Calculated properties

1. ordered In0.75Al0.25As (P3m1, No. 156), (11-20) surface, thickness t = 8.4 Å: optPBE-vdW theoretical band gap 1.18 eV
2. ordered HfSi0.75Ge0.25 (Pm-3m, No. 221): r2SCAN mean atomic volume 19.2 Å3/atom
3. CuSn2 (Pnma, No. 62), (001) surface, thickness t = 5.9 Å: HISS+SOC density of states within about 0.2 eV of the Fermi energy 0.367 states/eV per atom
4. LaTaO4 (I4_1/a, No. 88), (101) surface, thickness t = 9.7 Å: r2SCAN avg. NN distance rNN 1.959 Å, slab thickness between the outermost nuclei 8.779 Å, shortest interatomic distance 1.840 Å
5. AgCu2Al4 (R-3m, No. 166): r2SCAN density of states within about 0.4 eV of the Fermi energy 0.274 states/eV per atom
6. SrAl2H2 (P-3m1), (11-20) surface, 11.3 Å film: HSE06 theoretical band gap 0.00 eV
7. GdLa2O3, (10-10) film, about 9 Å thick (on the ordered crystal's own axes), with Lu for the outermost La: HSEsol total magnetic moment per atom 1.20 μB per atom
8. ZrVS2Se2 (P-3m1), N substituting for S, 1 in 8: r2SCAN+D3(BJ) density of states within about 0.4 eV of the Fermi energy 0.395 states/eV per atom, spin polarization near the Fermi level 55.06 %, M_tot per cell 3.7 Bohr magnetons, maximum local spin moment 1.307 Bohr magnetons
9. CoPtNi3Al3 (Pm, No. 6), neutral Ni-site vacancy (site 1 of 3), relative to the pure elements, supercell of 24 atoms: SevenNet-0 (machine-learned potential) defect formation enthalpy ΔHf 0.90 eV
10. Rb4CuAu3O8 (Cm): r2SCAN mean atomic volume 21.2 Å3/atom
11. TaNb7O12 (R3): PBEsol theoretical band gap 0.23 eV
12. Zr2Nb2C3 (C2/m, No. 12): PET-OMAD-S (machine-learned potential) bulk modulus B 190 GPa
13. NiAl2O4 (I4_1/amd, No. 141), Bi-for-Ni substitution, 1/4 substitution: r2SCAN (remark: doubtful: it includes the strain energy of another functional's geometry) substitutional energy 1.07 eV
14. Ta2CrB2 (P4/mbm, No. 127), Ga-for-B substitution, 1/12 substitution: r2SCAN density of states within about 0.4 eV of the Fermi energy 0.275 states/eV per atom
15. La2Cu2O5 (C2/m, No. 12), (100) surface, thickness t = 6.1 Å: r2SCAN density of states within about 0.2 eV of the Fermi energy 0.266 states/eV per atom
16. Ti3CuAg2S8 (R-3m): PET-MAD-S 1.6 (machine-learned potential) polycrystalline shear modulus in the Voigt-Reuss-Hill approximation 10.28 GPa, modulus of elasticity (Hill average) 29.64 GPa, c11 122.1 GPa, c12 64.09 GPa, c13 63.71 GPa, c33 133.4 GPa
17. Mo2CoB2 (Immm, No. 71), (100) surface, thickness t = 7.9 Å: LDA (remark: doubtful: it includes the strain energy of another functional's geometry) surface formation energy 4.39 J/m²
18. La5IrGa2 (Pbam, No. 55), (010) surface, thickness t = 12.1 Å: HSE06 theoretical band gap 0.00 eV
19. AuAl (Pnma), (100) surface, 6.2 Å film: r2SCAN avg. NN distance rNN 2.538 Å, slab thickness between the outermost nuclei 4.904 Å, shortest interatomic distance 2.521 Å
20. Sc3IrO6 (R-3, No. 148): PBEsol theoretical widest DOS gap near the Fermi level EF 2.043 eV, theoretical ε(lowest unoccupied) − ε(highest occupied) 2.043 eV
21. MgYPdAu (F-43m), (110) surface, 4.8 Å film: PBEsol surface formation energy 1.05 J/m²
22. InGa5As4Sb2 (P3m1, No. 156): PBEsol theoretical ε(lowest unoccupied) − ε(highest occupied) 0.000 eV
23. W2RuCuAl4 (Pmm2), neutral Cu vacancy, 32-atom cell, from the pure elements: PBEsol defect formation enthalpy ΔHf 1.31 eV
24. MgYRh2SnSi (C2/m): PBEsol theoretical band gap 0.00 eV
25. TaMo (C2/m, No. 12), (100) surface, thickness t = 11.9 Å: HISS electron work function 3.89 eV
26. ordered Cd0.75Zn0.25S0.75Se0.25 (Cm, No. 8), (010) surface, thickness t = 10.2 Å: HLE16 theoretical band gap 2.90 eV
27. Ti3MoIr2 (Cmmm, No. 65), (100) surface, thickness t = 10.9 Å: PBEsol density of states within about 0.2 eV of the Fermi energy 0.736 states/eV per atom
28. YZnSn (P6_3/mmc, No. 194), Ca-for-Y substitution (next to 6 Zn), 1/12 substitution: r2SCAN+D3(BJ)-ATM+SOC density of states within about 0.4 eV of the Fermi energy 0.141 states/eV per atom
29. Sr4PdAu7Sn2Ge6 (I-42m): HSE06 density of states within about 0.4 eV of the Fermi energy 0.364 states/eV per atom
30. Ti5Nb3C2N6 (Pm, No. 6), neutral Nb-site vacancy (next to 1 C and 5 N), relative to the pure elements, supercell of 32 atoms: r2SCAN defect formation enthalpy ΔHf 2.21 eV
31. SnZnTe2 (P6_3mc, No. 186), 2D form, number of layers: 1: r2SCAN+D3(BJ) (remark: doubtful) EA 4.69 eV
32. MgGeN2 (P2_1/c, No. 14), (001) surface, thickness t = 8.3 Å: LDA (remark: doubtful: it includes the strain energy of another functional's geometry) surface formation energy 2.19 J/m²